First-principles data

When CrIr₅ in C2/m is calculated with r2SCAN, the density is 20.06 g cm⁻³, the energy relative to competing phases is 52 meV atom⁻¹, the cohesive energy Ec is 6.64 eV per atom and the density of states at the Fermi level is 0.78 per eV per atom.
We ran r2SCAN on ScInS3 in Fddd and found that its density is 3.79 g cm⁻³, its energy relative to competing phases is 63 meV atom⁻¹ and its cohesive energy Ec is 4.46 eV per atom.
We ran r2SCAN on Sc₅Ni₂Ga₅ in C2/m and found that its density is 5.51 g cm⁻³, its energy relative to competing phases is 34 meV atom⁻¹, its cohesive energy Ec is 4.29 eV per atom and its density of states at the Fermi level is 0.71 per eV per atom.
When SrRhSi₂ in P2₁/m is calculated with r2SCAN, the density is 5.31 g cm⁻³, the energy relative to competing phases is 18 meV atom⁻¹, the cohesive energy Ec is 4.90 eV per atom and the density of states at the Fermi level is 0.35 per eV per atom.
We ran r2SCAN on In₂VO₅ in Pnma and found that its density is 6.40 g cm⁻³, its energy relative to competing phases is 9 meV atom⁻¹ and its cohesive energy Ec is 5.10 eV per atom. Measurements on In2VO5 (Pnma) find a density of 6.52 g/cm³ (single crystal, measured density).
When MnNi₇ in Fm-3m is calculated with r²SCAN+rVV10, the density is 9.02 g cm⁻³, the energy relative to competing phases is 17 meV atom⁻¹, the cohesive energy Ec is 4.81 eV per atom and the density of states at the Fermi level is 0.91 per eV per atom.
When Ti₁₅SnS₃₂ in R-3m is calculated with r²SCANh, the density is 3.23 g cm⁻³ and the energy relative to competing phases is 30 meV atom⁻¹.
We ran r2SCAN on Zn3BeS4 in I-42m and found that its density is 3.80 g cm⁻³, its energy relative to competing phases is 11 meV atom⁻¹ and its cohesive energy Ec is 3.52 eV per atom.
We ran r2SCAN on NdPtAl in Pnma and found that its density is 9.71 g cm⁻³, its energy relative to competing phases is -40 meV atom⁻¹ and its density of states at the Fermi level is 0.58 per eV per atom.
We ran optB86b-vdW on Ta3Te2 in I4/mmm and found that its density is 11.87 g cm⁻³, its energy relative to competing phases is 4 meV atom⁻¹ and its density of states at the Fermi level is 0.50 per eV per atom.
We ran r2SCAN on PbFCl-type barium bromide fluoride and found that its density is 5.13 g cm⁻³, its energy relative to competing phases is -66 meV atom⁻¹ and its cohesive energy Ec is 4.86 eV per atom. As measured, BaBrF (P4/nmm) has a density of 4.96 g/cm³ (291 K).
We ran r²SCAN+rVV10 on Ge₆Sb₇Te₁₆ in P1 (no spin) and found that its density is 6.09 g cm⁻³, its cohesive energy Ec is 2.93 eV per atom and its density of states at the Fermi level is 0.18 per eV per atom.
We ran r2SCAN on SrIn₃ in P6₃/mmc and found that its density is 6.20 g cm⁻³, its energy relative to competing phases is 57 meV atom⁻¹, its cohesive energy Ec is 2.68 eV per atom and its density of states at the Fermi level is 0.57 per eV per atom.
When Li2Ni3Sb2 in R3m is calculated with r²SCAN+rVV10, the density is 7.15 g cm⁻³, the energy relative to competing phases is 26 meV atom⁻¹, the cohesive energy Ec is 3.72 eV per atom and the density of states at the Fermi level is 0.52 per eV per atom.
We ran r²SCAN+rVV10 on Sb₅Se in Imm2 and found that its density is 6.56 g cm⁻³, its energy relative to competing phases is 96 meV atom⁻¹, its cohesive energy Ec is 2.76 eV per atom and its density of states at the Fermi level is 0.50 per eV per atom.
We ran r2SCAN on Ti4BC3 in Pm-3m and found that its density is 4.74 g cm⁻³, its cohesive energy Ec is 6.78 eV per atom and its density of states at the Fermi level is 0.244 per eV per atom.
We ran rev-vdW-DF2 on Nb₃SI₃Br₄ in P3m1 and found that its density is 5.51 g cm⁻³ and its energy relative to competing phases is 12 meV atom⁻¹.
When TbBiTe3 in R3m is calculated with r²SCAN+D4, the density is 7.13 g cm⁻³ and the energy relative to competing phases is 26 meV atom⁻¹.
We ran r2SCAN on Pb₂P₃O₁₀ in Cm and found that its density is 5.54 g cm⁻³, its energy relative to competing phases is 64 meV atom⁻¹, its cohesive energy Ec is 4.96 eV per atom and its density of states at the Fermi level is 0.33 per eV per atom.
We ran r2SCAN on Sc24Ge8ON16 in P-6m2 (no spin) and found that its density is 4.67 g cm⁻³, its cohesive energy Ec is 5.94 eV per atom and its density of states at the Fermi level is 0.191 per eV per atom.
We ran r2SCAN on SrTe₃O₈ in P4₂/m and found that its density is 6.24 g cm⁻³, its energy relative to competing phases is -24 meV atom⁻¹ and its cohesive energy Ec is 4.15 eV per atom.
We ran r2SCAN on SrY2O4 in Pnma and found that its density is 5.35 g cm⁻³, its energy relative to competing phases is -11 meV atom⁻¹ and its cohesive energy Ec is 6.68 eV per atom. When SrY2O4 (Pnma) is measured, the density is 5.28 g/cm³ (polycrystal, 298 K, 98.8% dense, geometric measurement).
When MnBe₈Si₇As₁₂P₄ in P1 is calculated with r2SCAN, the density is 3.79 g cm⁻³, the energy relative to competing phases is 44 meV atom⁻¹, the cohesive energy Ec is 3.86 eV per atom and the density of states at the Fermi level is 0.10 per eV per atom.
We ran r²SCAN+U on ZnNi₃B₄O₁₀ in P1 and found that its density is 4.35 g cm⁻³ and its energy relative to competing phases is 19 meV atom⁻¹.